1. SrYCoO4 (I4mm): r²SCAN+U mean Bader charge on strontium atoms 1.58 e, mean Bader charge on yttrium atoms 2.21 e, mean Bader charge on cobalt atoms 1.49 e, mean Bader charge on oxygen atoms -1.32 e